First-principles data

Crystal & Space group & Functional & Result \\
\hline
Ni3Pd5Ag & Cmmm & r²SCAN & calculated E_gap 0.00 eV \\
CBi & #3 & r2SCAN+rVV10 & net magnetic moment μ 0.00 Bohr magnetons per atom \\